First-principles data

Q: What does LDA give for MoSeTe (P6₃mc, No. 186) (remark: doubtful: it includes the strain energy of another functional's geometry)?
A: The formation energy is -0.49 eV per atom.

Task: estimate the TASK result for BaLi₂GeSTeSe₂ (Cm, No. 8).
Answer: hole mass (harmonic mean over directions) 0.857 m_e